Computed values

Pnma CaH2(100) on Fd-3m Ge(111), fit 3
functional: r2SCAN+rVV10 with HSE06 band edges
valence-band edge of CaH2 above that of Ge: -2.09 eV
conduction-band edge of CaH2 above that of Ge: 1.37 eV

cubic BP(111)B on a hexagonal ZnO(0001)A substrate
functional: r2SCAN+rVV10 with HSE06 band edges
valence-band edge of BP above that of ZnO: 2.27 eV
conduction-band edge of BP above that of ZnO: 1.70 eV

(01-12) GaNi16La2 surface in R3m, No. 160
functional: DFT (r2SCAN)
E_surf: 1.9 J/m2

cubic ScAs(100) on cubic InP(110), fit 2
functional: r2SCAN+rVV10
smallest cross-interface atomic separation: 2.35 angstrom
interface dipole Δ: -0.0938 eV

Ga0.3125In0.6875As/GaSb0.375As0.625 heterojunction (substrate: GaSb0.375As0.625(001))
functional: HSE06 + spin-orbit coupling
conduction-band edge of GaSb0.375As0.625 above that of Ga0.3125In0.6875As: 0.507 eV
valence-band edge of Ga0.3125In0.6875As above that of GaSb0.375As0.625: -0.234 eV
calculated band gap of Ga0.3125In0.6875As: 0.493 eV
calculated band gap of GaSb0.375As0.625: 0.766 eV

chalcopyrite CuBS2(101) on cubic Gd2O3(110)
functional: r2SCAN+rVV10
ideal work of separation: 1.59 J/m2
smallest cross-interface atomic separation: 1.32 angstrom
interface dipole Δ: 2.34 eV

ferroelectric orthorhombic HfO2(100) on a cubic ScN(100) substrate
functional: r2SCAN+rVV10 with HSE06 band edges
valence-band edge of HfO2 above that of ScN: -2.68 eV
conduction-band edge of HfO2 above that of ScN: 2.44 eV

P41212 Ti5Si4(001) on I4/mmm Ba2HfS4(001)
functional: r2SCAN+rVV10 with HSE06 band edges
remark: this method failed a lab check: a barrier's change between two metals on one substrate
n-type Schottky barrier: -0.301 eV
p-type Schottky barrier: 1.92 eV

rhombohedral KLaS2(0001) on rhombohedral Al2O3(0001)
functional: r2SCAN+rVV10
ideal work of separation: 0.748 J/m2
smallest cross-interface atomic separation: 2.43 angstrom
interface dipole Δ: -2.57 eV

NaTl-type LiGa(110) on zircon-type HfSiO4(100)
functional: r2SCAN+rVV10
remark: this method failed a lab check: work of separation
ideal work of separation: 1.05 J/m2

rhombohedral Ni3S2(10-11) on cubic CaTe(100)
functional: r2SCAN+rVV10
smallest cross-interface atomic separation: 2.68 angstrom
interface dipole Δ: 0.812 eV

tetragonal Th2N2Te(102) on an orthorhombic MoO3(100) substrate
functional: r2SCAN+rVV10 with HSE06 band edges
valence-band edge of Th2N2Te above that of MoO3: 3.46 eV
conduction-band edge of Th2N2Te above that of MoO3: 2.30 eV

c-BN(110) on tetragonal AlInP2(100) [zincblende (110)]
functional: r2SCAN+rVV10
ideal work of separation: 0.265 J/m2
smallest cross-interface atomic separation: 3.07 angstrom
interface dipole Δ: -0.141 eV

Pm-3m KNiF3(100) on Fd-3m Ge(100)
functional: r2SCAN+rVV10 with HSE06 band edges
valence-band edge of KNiF3 above that of Ge: -3.80 eV
conduction-band edge of KNiF3 above that of Ge: 1.77 eV

TiAs in P63/mmc, No. 194
functional: DFT (r2SCAN)
lattice mismatch strain on 4H-SiC(0001) (best symmetry-preserving match): 2.4 %
minimum matching area on 4H-SiC(0001) within 2% lattice mismatch: 107 Å²
in-plane strain for the best simple match to a 4H-SiC(0001) substrate without symmetry breaking: 15.5 %
strain ε of the best simple epitaxial fit to 4H-SiC(0001): 15.5 %

Al/SiGe(110) metal-semiconductor junction
functional: r2SCAN with HSE06 band edges
n-type Schottky barrier: 0.813 eV
p-type Schottky barrier: 0.222 eV